| Crystal | Case | Functional | Remark | Result |
|---|---|---|---|---|
| clean, unfunctionalized surface of amorphous Al₂O₃ | reaction Hf(MeCp)2Me(OMe) → Hf(MeCp)2(OMe)* + Me* (Hf(MeCp)2Me(OMe) = methoxo(methyl)bis(methylcyclopentadienyl)hafnium), 1.11 nm² supercell, gas pressure 10 Pa | transition-state theory on r²SCAN+rVV10 | this method missed its lab check on sticking probabilities; no saddle was found; one patch of a glass that a learned potential made; the adsorbed molecule has a nearly broken bond | log10 of the forward rate per site in s⁻¹ at 250 °C, ignoring the reverse reaction 4.1 |
| bare W(110) | reaction ZrCl4 → ZrCl3* + Cl* at a full inhibitor layer of butanethiol (bound by BuSH → C4H9* + S* + ½ H2; 2.7 per nm²), less one molecule per cell,, 1.48 nm² cell, gas at 10 Pa | transition-state theory on rev-vdW-DF2//r²SCAN+rVV10 | not checked against measurements; no saddle was found; the products lie above the transition state; with estimated vibrations | log10 of the forward rate per site in s⁻¹ at 250 °C, ignoring the reverse reaction 4.2 |
| amorphous SiO₂ with 4.1×10¹⁴ OH/cm² | reaction O-H* + Mo(C6H6)2 → O-Mo(C6H6)(C6H6·H)*, 1.45 nm² supercell, gas pressure 10 Pa | transition-state theory on rev-vdW-DF2//r²SCAN+rVV10 | this method missed its lab check on sticking probabilities; a lower path may exist; a structure isn't fully relaxed; one patch of a glass that a learned potential made; the slab has a lower form | log10 of the forward rate per site in s⁻¹ at 250 °C, ignoring the reverse reaction -0.3 |
| bare Mo(110) | reaction MoO2Cl2 → MoO2Cl* + Cl* at a full inhibitor layer of diethyl sulfide (bound by Et2S → C2H5S* + C2H5*; 2.6 per nm²), 1.54 nm² cell, gas at 10 Pa | transition-state theory on optB88-vdW//r²SCAN+rVV10 | not checked against measurements; the inhibitors move aside, over an unknown barrier; with estimated vibrations | log10 of the forward rate per site in s⁻¹ at 400 °C, ignoring the reverse reaction 4.2 |
| pristine Ru(0001) | reaction [C2H5O]* + MoO2Cl2 → Cl* + [C2H5O]MoO2Cl* at a full inhibitor layer of ethanol (bound by EtOH → C2H5O* + ½ H2; 5.7 per nm²), less one molecule per cell,, 1.57 nm² supercell, gas pressure 10 Pa | transition-state theory on optB88-vdW//r²SCAN+rVV10 | not checked against measurements; the adsorbed precursor is ionized, so this holds only at about one per cell; with estimated vibrations | log10 of the forward rate per site in s⁻¹ at 400 °C, ignoring the reverse reaction 4.2 |
| clean TiN(100) | reaction [C4H3S]* + MoO2Cl2 → Cl* + [C4H3S]MoO2Cl* at a full inhibitor layer of thiophene (bound by thiophene → C4H3S* + ½ H2; 3.9 per nm²), 1.78 nm² supercell, gas pressure 10 Pa | transition-state theory on optB88-vdW//r²SCAN+rVV10 | not checked against measurements; its electronic state is in doubt; with estimated vibrations | log10 of the forward rate per site in s⁻¹ at 400 °C, ignoring the reverse reaction 4.2 |
| (0001) surface of β-Si₃N₄ with 6.0 OH and 6.0 NH groups per square nanometre | reaction O-H* + Mo(C6H6)2 → O-Mo(C6H6)(C6H6·H)*, 1.50 nm² supercell, gas pressure 10 Pa | transition-state theory on r²SCAN+rVV10 | this method missed its lab check on sticking probabilities; a lower path may exist; a structure isn't fully relaxed; the slab has a lower form | log10 of the forward rate per site in s⁻¹ at 250 °C, ignoring the reverse reaction -9.2 |
| pristine Cu(111) | reaction Mo(CO)6 → Mo(CO)5* + CO*, 0.88 nm² supercell, gas pressure 10 Pa | transition-state theory on r²SCAN+rVV10 | this method missed its lab check on sticking probabilities; no saddle was found | log10 of the forward rate per site in s⁻¹ at 250 °C, ignoring the reverse reaction 4.2 |